Computed values

| crystal | symmetry | case | method | remark | result |
|---|---|---|---|---|---|
| monoclinic IGZO (InGaZnO$_{4}$) | P2/m | Zn–Al complex (Zn$_{Ga}$–Al$_{Ga}$), Ga and Zn ordered in rows, charge 0, spin 1/2, about Cs symmetry, nucleus: O with 1 Al at 1.88 Å and 3 In at 2.23 to 2.27 Å, 2.6 Å from the atom with the most spin | HSE | - | spin-up minus spin-down p occupation in the atom's PAW sphere 0.048 electrons |
| non-crystalline In–Ga–Zn oxide with [In]:[Ga]:[Zn] = 2:1:3 | - | In atom (neighbours O at 2.10, 2.13, 2.19, 2.20, 2.27 and 2.37 Å; nearest metal In at 3.06 Å; 5.25 Å from the defect) at an O vacancy (charge +1; the missing O was bonded to 2 In and 1 Zn; nearest metals In at 2.1 Å, In at 2.3 Å, Zn at 2.3 Å, In at 3.0 Å and In at 3.2 Å) | r²SCAN | a learned potential made the glass; this form is never the stable one in HSE06 | s contribution to the local spin moment in the PAW sphere 0.003 electrons; on-site p spin magnetisation within the PAW radius 0.002 electrons; d-projected spin population within the atomic PAW sphere 0.001 electrons |
| SiH3(NMe2) adsorbed on hydroxylated anatase TiO2(001), with 4.7 terminal OH per nm² | - | coverage 0.78 per nm², intact | r2SCAN+rVV10 | not checked against measurements; the real surface's reconstruction is left out | E$_{ads}$ (negative for stable adsorption) -1.05 eV |
| HBr on non-crystalline HfO$_{2}$ with 6.7 F per nm² | - | coverage 0.84 per nm², reacted: split into Br (on Hf) and H (on O), 1 Br-H bond opened | rev-vdW-DF2//r2SCAN+rVV10 | not checked against measurements; one small patch, and a learned potential made the glass; the surface is metastable, as it has a lower form; other products may be lower | adsorption energy with surface reaction, referenced to the gas-phase molecule (exothermic negative) -1.19 eV |
| single gas-phase pair of neutral Ga and Kr atoms | - | lowest electronic state identified | scalar-relativistic r2SCAN | - | energy of the second-lowest electron configuration found relative to the lowest at r = 0.25 Å 0.78 eV; energy of the second-lowest electron configuration found relative to the lowest at r = 0.4 Å 0.74 eV; energy of the second-lowest electron configuration found relative to the lowest at r = 0.5 Å 0.78 eV; energy of the second-lowest electron configuration found relative to the lowest at r = 0.6 Å 0.48 eV; energy of the second-lowest electron configuration found relative to the lowest at r = 0.7 Å 0.61 eV; energy of the second-lowest electron configuration found relative to the lowest at r = 0.8 Å 0.92 eV |
| amorphous SiO$_{2}$ with 4.1 OH per 100 Å² of surface | - | reaction [C2H3O2]* + HfCp2Me2 → Me* + [C2H3O2]Hf(C5H5)2Me (HfCp2Me2 = bis(cyclopentadienyl)dimethylhafnium) at a full inhibitor layer of acetic acid (bound by AcOH + OH* → C2H3O2* + H2O; 3.4 per nm²), 10 Pa gas pressure, 1.45 nm² cell | transition-state theory on rev-vdW-DF2//r2SCAN+rVV10 | not checked against measurements; a higher saddle may lie on the way; an unconfirmed saddle; one patch of a glass that a learned potential made; the separated products may be too high; the slab has a lower form; with estimated vibrations | base-10 logarithm of the per-site net rate in s⁻¹ at 150 °C, assuming no competing reactions -7.2; base-10 logarithm of the per-site net rate in s⁻¹ at 250 °C, assuming no competing reactions -6.2; base-10 logarithm of the per-site net rate in s⁻¹ at 350 °C, assuming no competing reactions -5.5 |
| N on O's site in a stack of orthorhombic Hf0.5Zr0.5O2 between W(001) electrodes with 6.0 more O per nm² | - | interface 2, 1.3 Å from the electrode's outermost plane, site bonded to 1 Hf and 2 W, 7.5×10¹³ /cm² | HSE | one site in one model; only its sign was checked against measurements | electron barrier shift (positive for an increase in effective work function) 0.05 eV |
| gas-phase reaction CH2CHCHCCH2 → CH2CHCCCH2 + H | - | - | a collision-limit estimate on CCSD(T)//PBE0-D3(BJ) with Lindemann falloff | not checked against measurements | log k upper limit (base 10, k in s⁻¹) at 300 °C and 100 Pa N$_{2}$ -15.9 |
| gaseous StBu | - | name: tert-butanethiyl radical | ωB97X-D3(BJ) | - | ZPVE 3.329 eV |
| hexagonal gallium(III) nitride (GaN) | P6$_{3}$mc | Na substituting for Ga at a c-type threading screw dislocation (TSD), screw dislocation, b = [0001], line parallel to b, lowest-energy core configuration found, 1 defect per 10.4 Å of dislocation length | r²SCAN | this method missed its lab check in Si | binding energy to the dislocation (positive = attractive) for a mid-gap Fermi level, charge state +1 at the core and -2 in the bulk 2.96 eV; binding energy to the dislocation in charge state +1 (positive = attractive) 5.08 eV; binding energy to the dislocation in charge state 0 (positive = attractive) 3.88 eV; binding energy to the dislocation in charge state -1 (positive = attractive) 2.80 eV; binding energy to the dislocation in charge state -2 (positive = attractive) 1.86 eV |
| cubic scandium trialuminide (Al$_{3}$Sc) | Pm-3m | silicon on the aluminum sublattice at an SISF on (111), rigid-body shift (1/3)[-1-12] | r²SCAN | not checked against measurements | segregation energy at the site closest to the fault plane (negative = bound) -0.139 eV; Δγ per 1% of sites (dilute random solution estimate) -3.1 mJ/m² |
| a-In-Ga-O (cation ratio In:Ga = 1:5) | - | O atom (bonded to 3 Ga at 1.86 to 1.89 Å), undefected host, quenched structure no. 1 | r2SCAN with semicore states | such values missed their lab check; a learned potential made the glass | nuclear quadrupole coupling constant C_Q of ¹⁷O 5.00 MHz |
| the gas-phase dissociative electron attachment e⁻ + TaI2 → TaI⁻ + I | - | - | r2SCAN-D4//ωB97X-D3(BJ) | not checked against measurements; includes a large, rough spin-orbit shift; a ground state's spin is unsure | thermochemical reaction threshold ΔE(0 K) 2.45 eV |
| rhombohedral lanthanum aluminum oxide | - | Sn on the La site (Sn$_{La}$) | DD-RSH-CAM | this method missed its lab check | most positive stable charge 1 e; lowest stable charge state q -1 e |
| Mo((CH3)3CN)2(N(CH3)2)2 adsorbed on Mo(110) precovered with 9.1 O per nm² | - | lateral cell area: 1.75 nm² | RPBE//rev-vdW-DF2 | the same calculation in rev-vdW-DF2 missed its lab check on clean surfaces; the layer rearranges into a higher form than its reference, and a lower one may exist | adsorption energy (negative values indicate binding) 1.87 eV; change in adsorption energy relative to the clean surface (positive = weaker binding) 2.31 eV |
| MgO(100) (initially clean) + 8.5 HF(ads) per nm² | - | A = 1.41 nm² per surface cell | r2SCAN+rVV10 | a rebuilt layer, which a real surface needn't reach; from a provisional projection | average F–Mg ICOHP of added F bonded to 3 Mg -1.23 eV; mean F-Mg bond order (ICOBI) for added F bonded to 3 Mg 0.10 |
| the gas-phase silylation Ta((CH3)3CN)(N(CH3)2)3 + Si2H6 → Ta((CH3)3CN)(N(CH3)2)2(SiH3) + SiH3N(CH3)2 | - | - | ωB97X-D3(BJ) | - | Ta–N bond distance (reacting bond, first reactant) 2.00 Å; Mayer bond index for the Ta-N bond that reacts in the first reactant 1.06; Hirshfeld stockholder charge of the first reactant's tantalum atom 0.67 e; silicon-silicon internuclear separation in the reacting bond of the second reactant 2.33 Å; MBO(Si–Si) for the reacting bond in the second reactant 0.95; Hirshfeld charge q(Si) at the reaction centre of the second reactant 0.2 e |
| Si0.5Ge0.5(100)-(2×1), with one Cl on each dimer atom | - | etch step (*Si)GeCl3 → *SiCl + GeCl2(g) (GeCl2 leaving; once the site has reacted with 2 HCl), at the Ge that starts bonded to Cl at 2.15, Cl at 2.16, Cl at 2.16 and Si at 2.45 Å, whose 2.16 Å bond breaks, whose 2.45 Å bond breaks, 1.22 nm² cell | HSE06-D3(BJ)//r2SCAN+rVV10 | r2SCAN+rVV10 missed its lab check on barriers; includes the strain of a crowded layer; one random arrangement of the alloy | activation energy barrier 0.92 eV |
| Si–Si bond rupture on H₂O attack in aqueous medium (silicon represented by the cluster SiH$_{2}$(OH)–SiF$_{3}$) | - | +3 explicit H2O, pure H2O, associative, not the lowest path found | ωB97M-V/C-PCM//B3LYP-D4 | this method missed its lab check; the vibrations don't confirm a saddle | Gibbs free energy barrier at 25 °C (largest rise from the reactants or any preceding minimum) 61.8 kJ mol⁻¹ |
| clean Au(111) | - | ordered monolayer of the thiol C4H10S (R-SH → RS* + ½ H2, R = butyl), 4.58 molecules/nm², 1 per cell | r2SCAN+rVV10 on rev-vdW-DF2 geometries | not checked against measurements; without the metal adatoms that real thiolates bind; without the herringbone reconstruction | per-molecule reaction energy ΔE$_{r}$ (from the uncoated surface and gaseous reactant, ΔE$_{r}$ < 0 favorable) -0.90 eV |
| non-crystalline In–Ga–Zn oxide with [In]:[Ga]:[Zn] = 3:1:1 | - | Zn atom (bonded to 4 O; 3.74 Å from the defect) at interstitial H (charge -1; as a hydroxyl; nearest metals In at 2.6 Å, In at 2.6 Å, In at 3.2 Å, Ga at 3.3 Å and Zn at 3.7 Å) | LAK on r2SCAN geometries | such values missed their lab check; a learned potential made the glass; metals trap two of the electrons, and in HSE06 such forms are almost never as stable as charge +1 | QCC C_Q for Zn-67 33.5 MHz |
| interstitial C at the coincidence interface of Al-terminated θ-CuAl2(001) with O-terminated α-quartz SiO2(0001) | - | most stable interstitial site, one solute atom per 1.08 nm², matched at 3:5 surface cells, rotated by 15°, SiO2 strained by 3.5% and -0.4% | r²SCAN | not checked against measurements; an idealized interface, with no sites tried inside the SiO2; the partner has distorted | solute segregation energy from a bulk interstitial position in CuAl$_{2}$ (negative for binding) -1.06 eV |
| CN adsorbed on CN-covered Ru(0001) (initial coverage 3.9 per nm²) | - | lateral cell area: 1.02 nm² | RPBE//rev-vdW-DF2 | the same calculation in rev-vdW-DF2 missed its lab check on clean surfaces | ΔE$_{form}$ with CH$_{4}$, NH$_{3}$ and H$_{2}$ gases as the energy reference 2.83 eV; change in adsorption energy relative to the clean surface (positive = weaker binding) 0.54 eV |
| 4H-silicon carbide | - | B on the C site (B$_{C}$), charge-state-specific ground-state geometry | HSE | not checked against measurements | CTL (0/-1) referenced to the valence band edge, cell volume changed hydrostatically by -1.5% 0.682 eV; CTL (0/-1) referenced to the valence band edge, cell volume changed hydrostatically by +1.5% 0.662 eV; CTL (0/-1) referenced to the valence band edge, -2% in-plane biaxial strain on (001) 0.708 eV; CTL (0/-1) referenced to the valence band edge, +2% in-plane biaxial strain on (001) 0.550 eV; CTL (0/-1) from the valence band edge at -1% strain, [100] uniaxial loading, most favourable orientation 0.687 eV; CTL (0/-1) from the valence band edge at +1% strain, [100] uniaxial loading, most favourable orientation 0.663 eV |